Calculated properties

PBEsol gives polar orthorhombic (Pca21) Hf0.5Zr0.5O2 with Ho on 12.5% of the cation sites and compensating vacancies on 3.12% of the O sites (stress-free, one quasi-random Hf14Zr14Ho4O62 cell, single domain, axis 1 the long one and 3 along the polarization as counted from fluorite) (remark: not checked against measurements; functionals disagree widely) a d33 of -1.2 pm/V and a film piezoelectric modulus d33,f under substrate clamping, along c of -1.52 pm/V.

PBEsol predicts that Na/B co-substituted wurtzite ZnO with cation-site fractions of 8.33% Na and 8.33% B (zero external stress, random alloy modelled by one Zn$_{40}$Na$_4$B$_4$O$_{48}$ SQS, no domain walls) (remark: the same calculation in r2SCAN+rVV10 missed its lab check) has a d33 of 14.4 pm/V, a d31 of -6.7 pm/V, a d15 of -12.7 pm/V and a film piezoelectric modulus d33,f under substrate clamping, along c of 7.65 pm/V.

PBEsol predicts that Sc-doped wurtzite Zn$_{0.67}$Mg$_{0.33}$O with Sc on 8.33% of cation sites and charge-compensating vacancies on 4.17% of cation sites (zero external stress, random alloy modelled by one Zn$_{26}$Mg$_{16}$Sc$_4$O$_{48}$ SQS, no domain walls) (remark: the same calculation in r2SCAN+rVV10 missed its lab check; uncertain, as one strain is very soft; functionals disagree widely) has a d33 of 46.7 pm/V.

LDA gives polar orthorhombic (Pca21) Hf$_{0.5}$Zr$_{0.5}$O$_2$ with Sc on 12.5% of the cation sites and Mo on 6.25% of the cation sites (no applied stress, random alloy modelled by one Hf$_{13}$Zr$_{13}$Sc$_4$Mo$_2$O$_{64}$ SQS, single-domain, axis convention: 1 the longest axis, 3 parallel to P on the fluorite-referenced branch) (remark: not checked against measurements) a d33 of -3.2 pm/V, a d31 of -3.1 pm/V, a d32 of -2.6 pm/V, a d15 of -3.9 pm/V, a d24 of 8.8 pm/V and a film piezoelectric modulus d33,f under substrate clamping, along c of -4.99 pm/V.

r²SCAN predicts that Fe-doped wurtzite GaN with Fe on 4.17% of cation sites (zero external stress, random alloy modelled by one Ga$_{46}$Fe$_2$N$_{48}$ SQS, no domain walls) (remark: the same calculation in r2SCAN+rVV10 missed its lab check) has a d33 of 2.5 pm/V, a d31 of -1.3 pm/V, a d15 of -2.8 pm/V and a film piezoelectric modulus d33,f under substrate clamping, along c of 1.84 pm/V.

HSE06 predicts that non-centrosymmetric orthorhombic Pca21 ZrO$_2$ co-substituted with N on 1.56% of the anion positions and Cl on 1.56% of the anion positions (cell and ions relaxed to zero stress, Zr$_{32}$O$_{62}$NCl cell, single-domain state, 1 along the long axis, 3 along P measured from the fluorite phase) (remark: not checked against measurements) has a d33 of -1.8 pm/V, a d31 of -4.9 pm/V, a d32 of -2.7 pm/V, a d15 of -4.6 pm/V, a d24 of 7.1 pm/V and a film piezoelectric modulus d33,f under substrate clamping, along c of -3.81 pm/V.

r2SCAN+rVV10 gives polar orthorhombic (Pca21) Hf0.5Zr0.5O2 with La on 6.25% of the cation sites, Y on 6.25% of the cation sites and compensating vacancies on 3.12% of the O sites (stress-free, one quasi-random Hf14Zr14La2Y2O62 cell, single domain, axis 1 the long one and 3 along the polarization as counted from fluorite) (remark: not checked against measurements) a d33 of -1.8 pm/V, a d31 of 0.0 pm/V, a d32 of -2.2 pm/V, a d15 of 2.0 pm/V, a d24 of 9.4 pm/V and a film piezoelectric modulus d33,f under substrate clamping, along c of -2.63 pm/V.

r2SCAN+rVV10 gives Hf$_{0.5}$Zr$_{0.5}$O$_2$:Se in the polar Pca21 orthorhombic phase, 6.25% anion-site substitution (no applied stress, random alloy modelled by one Hf$_{16}$Zr$_{16}$O$_{60}$Se$_4$ SQS, single-domain, axis convention: 1 the longest axis, 3 parallel to P on the fluorite-referenced branch) (remark: not checked against measurements) a d33 of 0.7 pm/V, a d31 of 1.2 pm/V, a d32 of -10.2 pm/V, a d15 of -3.8 pm/V, a d24 of 14.2 pm/V and a film piezoelectric modulus d33,f under substrate clamping, along c of -3.36 pm/V.

LDA gives Ga-doped wurtzite ZnO with Ga on 12.5% of cation sites and charge-compensating vacancies on 6.25% of cation sites (zero external stress, random alloy modelled by one Zn$_{39}$Ga$_6$O$_{48}$ SQS, no domain walls) (remark: the same calculation in r2SCAN+rVV10 missed its lab check) a d33 of 13.3 pm/V, a d31 of -5.9 pm/V, a d15 of -12.6 pm/V and a film piezoelectric modulus d33,f under substrate clamping, along c of 7.22 pm/V.

HSE06 predicts that polar orthorhombic (Pca21) ZrO$_2$ with Ba on 6.25% of the cation sites and Nb on 12.5% of the cation sites (no applied stress, random alloy modelled by one Zr$_{26}$Nb$_4$Ba$_2$O$_{64}$ SQS, single-domain, axis convention: 1 the longest axis, 3 parallel to P on the fluorite-referenced branch) (remark: not checked against measurements) has a d33 of -5.2 pm/V, a d31 of -18.9 pm/V, a d32 of -5.2 pm/V, a d15 of -10.1 pm/V, a d24 of 4.5 pm/V and a film piezoelectric modulus d33,f under substrate clamping, along c of -8.42 pm/V.

r2SCAN+rVV10 predicts that Sc,H-codoped polar orthorhombic Hf$_{0.5}$Zr$_{0.5}$O$_2$ (Pca2₁) with Sc on 6.25% of cation sites and H on 3.12% of anion sites (no applied stress, random alloy modelled by one Hf$_{15}$Zr$_{15}$Sc$_2$O$_{62}$H$_2$ SQS, single-domain, axis convention: 1 the longest axis, 3 parallel to P on the fluorite-referenced branch) (remark: not checked against measurements) has a d33 of -2.0 pm/V, a d31 of -2.2 pm/V, a d32 of -2.5 pm/V, a d15 of -2.5 pm/V, a d24 of 6.8 pm/V and a film piezoelectric modulus d33,f under substrate clamping, along c of -3.48 pm/V.

HSE06 predicts that Al,H-codoped polar orthorhombic Hf$_{0.5}$Zr$_{0.5}$O$_2$ (Pca2₁) with Al on 3.12% of cation sites and H on 1.56% of anion sites (no applied stress, random alloy modelled by one Zr$_{16}$Hf$_{15}$AlO$_{63}$H SQS, single-domain, axis convention: 1 the longest axis, 3 parallel to P on the fluorite-referenced branch) (remark: not checked against measurements) has a d33 of -2.1 pm/V, a d31 of -4.3 pm/V, a d32 of -1.9 pm/V, a d15 of -4.3 pm/V, a d24 of 6.4 pm/V and a film piezoelectric modulus d33,f under substrate clamping, along c of -3.79 pm/V.

LDA gives polar orthorhombic (Pca21) Hf$_{0.5}$Zr$_{0.5}$O$_2$ with Ba on 3.12% of the cation sites and W on 3.12% of the cation sites (no applied stress, random alloy modelled by one Hf$_{15}$Zr$_{15}$BaWO$_{64}$ SQS, single-domain, axis convention: 1 the longest axis, 3 parallel to P on the fluorite-referenced branch) (remark: not checked against measurements) a d33 of -3.8 pm/V, a d31 of -3.1 pm/V, a d32 of -1.5 pm/V, a d15 of -2.4 pm/V, a d24 of 9.4 pm/V and a film piezoelectric modulus d33,f under substrate clamping, along c of -5.47 pm/V.

r²SCAN predicts that polar orthorhombic (Pca21) HfO2 with Mg on 6.25% of the cation sites and Mo on 6.25% of the cation sites (stress-free, one quasi-random Hf28Mg2Mo2O64 cell, single domain, axis 1 the long one and 3 along the polarization as counted from fluorite) (remark: not checked against measurements) has a d33 of -1.9 pm/V, a d31 of -8.3 pm/V, a d32 of -1.5 pm/V, a d15 of -5.8 pm/V, a d24 of 7.5 pm/V and a film piezoelectric modulus d33,f under substrate clamping, along c of -4.04 pm/V.

LDA gives Be/Hf co-substituted wurtzite GaN with cation-site fractions of 4.17% Be and 4.17% Hf (zero external stress, random alloy modelled by one Ga$_{44}$Be$_2$Hf$_2$N$_{48}$ SQS, no domain walls) (remark: the same calculation in r2SCAN+rVV10 missed its lab check) a d33 of 3.1 pm/V, a d31 of -1.6 pm/V, a d15 of -3.3 pm/V and a film piezoelectric modulus d33,f under substrate clamping, along c of 2.26 pm/V.

r2SCAN+rVV10 gives HfO$_2$:S in the polar Pca21 orthorhombic phase, 1.56% anion-site substitution (cell and ions relaxed to zero stress, Hf$_{32}$O$_{63}$S cell, single-domain state, 1 along the long axis, 3 along P measured from the fluorite phase) (remark: not checked against measurements) a d33 of -2.5 pm/V, a d31 of -2.3 pm/V, a d32 of -1.9 pm/V, a d15 of -2.4 pm/V, a d24 of 6.9 pm/V and a film piezoelectric modulus d33,f under substrate clamping, along c of -3.83 pm/V.

LDA gives Ta,N-codoped polar orthorhombic Hf$_{0.5}$Zr$_{0.5}$O$_2$ (Pca2₁) with Ta on 12.5% of cation sites and N on 6.25% of anion sites (no applied stress, random alloy modelled by one Hf$_{14}$Zr$_{14}$Ta$_4$O$_{60}$N$_4$ SQS, single-domain, axis convention: 1 the longest axis, 3 parallel to P on the fluorite-referenced branch) (remark: not checked against measurements) a d33 of -2.0 pm/V, a d31 of -1.7 pm/V, a d32 of -2.1 pm/V, a d15 of -2.6 pm/V, a d24 of 8.5 pm/V and a film piezoelectric modulus d33,f under substrate clamping, along c of -3.34 pm/V.

HSE06 gives Hf$_{0.25}$Zr$_{0.75}$O$_2$:Ba (Pca2₁, 3.12% cation-site substitution, 1.56% of O sites vacant for charge balance) (no applied stress, random alloy modelled by one Zr$_{24}$Hf$_7$BaO$_{63}$ SQS, single-domain, axis convention: 1 the longest axis, 3 parallel to P on the fluorite-referenced branch) (remark: not checked against measurements) a d33 of -1.5 pm/V, a d31 of -4.4 pm/V, a d32 of -3.1 pm/V, a d15 of -4.7 pm/V, a d24 of 5.9 pm/V and a film piezoelectric modulus d33,f under substrate clamping, along c of -3.61 pm/V.

PBEsol gives charge-compensated Gd/Ti co-doped polar orthorhombic Hf$_{0.5}$Zr$_{0.5}$O$_2$ (Pca2_1) with Gd on 6.25% and Ti on 3.12% of cation sites and vacancies on 1.56% of O sites (no applied stress, random alloy modelled by one Zr$_{15}$Hf$_{14}$Gd$_2$TiO$_{63}$ SQS, single-domain, axis convention: 1 the longest axis, 3 parallel to P on the fluorite-referenced branch) (remark: not checked against measurements; uncertain, as one strain is very soft; functionals disagree widely) a d33 of -1.6 pm/V.

LDA predicts that Al,Cl-codoped polar orthorhombic ZrO$_2$ (Pca2₁) with Al on 6.25% of cation sites and Cl on 3.12% of anion sites (no applied stress, random alloy modelled by one Zr$_{30}$Al$_2$O$_{62}$Cl$_2$ SQS, single-domain, axis convention: 1 the longest axis, 3 parallel to P on the fluorite-referenced branch) (remark: not checked against measurements; uncertain, as one strain is very soft) has a d33 of -3.6 pm/V, a d31 of -3.0 pm/V, a d32 of -3.7 pm/V, a d15 of -4.2 pm/V and a d24 of 8.3 pm/V.

LDA gives Y,F-codoped polar orthorhombic Hf$_{0.5}$Zr$_{0.5}$O$_2$ (Pca2₁) with Y on 12.5% of cation sites and F on 6.25% of anion sites (no applied stress, random alloy modelled by one Hf$_{14}$Zr$_{14}$Y$_4$O$_{60}$F$_4$ SQS, single-domain, axis convention: 1 the longest axis, 3 parallel to P on the fluorite-referenced branch) (remark: not checked against measurements) a d33 of -2.8 pm/V, a d31 of -0.7 pm/V, a d32 of -2.0 pm/V, a d15 of -1.3 pm/V, a d24 of 8.3 pm/V and a film piezoelectric modulus d33,f under substrate clamping, along c of -3.79 pm/V.

LDA predicts that polar orthorhombic (Pca21) HfO2 with Y on 6.25% of the cation sites and W on 3.12% of the cation sites (stress-free, one quasi-random Hf29Y2WO64 cell, single domain, axis 1 the long one and 3 along the polarization as counted from fluorite) (remark: not checked against measurements) has a d33 of -2.7 pm/V, a d31 of -1.7 pm/V, a d32 of -1.8 pm/V, a d15 of -1.5 pm/V, a d24 of 7.8 pm/V and a film piezoelectric modulus d33,f under substrate clamping, along c of -3.88 pm/V.